Simulation summary

## Mg and Hf co-doped wurtzite AlN (16.7% and 16.7% of cation sites, respectively), (0001) film with εxx = εyy = -1% in the film plane, one Al32Mg8Hf8N48 SQS supercell, all dipoles reversed together via the layered hexagonal structure
LDA results
remark: the same calculation in r2SCAN+rVV10 missed its lab check; real films switch at far lower fields
intrinsic coercive field from the path's steepest slope (forward): 26.6 MV/cm
intrinsic coercive field from the path's steepest slope (backward): 26.0 MV/cm

## P42/mnm SnO2 with [Mn_Sn] = 1.1×10²¹ cm⁻³ (4.17% of Sn sites), periodic charge-neutral doping, pristine r2SCAN lattice constants, SOC not included
HSE06 on r2SCAN geometries results
remark: not checked against measurements
mean energy of the second-lowest minority-spin Mn d level in the conduction band (above the valence band edge): 5.25 eV
bottom of the second-lowest minority-spin Mn d level in the conduction band (above the valence band edge): 5.04 eV
top of the second-lowest minority-spin Mn d level in the conduction band (above the valence band edge): 5.57 eV
filling of the second-lowest minority-spin Mn d level in the conduction band: 0.0 %
share on Mn of the second-lowest minority-spin Mn d level in the conduction band: 54 %

## Mg and Sn co-doped wurtzite GaN (8.33% and 8.33% of cation sites, respectively), zero stress, one Ga40Mg4Sn4N48 SQS supercell, coherent switching path through the planar layered-hexagonal structure
r2SCAN+rVV10 results
remark: not checked against measurements
switching barrier: 400.8 meV per formula unit
energy of the reversed state relative to the start, with the dopants left in place: 1.5 meV per formula unit
spontaneous polarization (half the charge switched along c): 129.7 μC/cm²

## O vacancy near the interface between monoclinic HfO2(001) and amorphous SiO2, HfO2 on top, 2.5 Å from interface 1, on the monoclinic HfO2 side
r²SCAN results
remark: one site in one model; the same calculation in HSE06 missed its lab check
transition level above valence band of monoclinic HfO2 (+2/0): 2.78 eV
transition level above valence band of monoclinic HfO2 (0/-1): 4.26 eV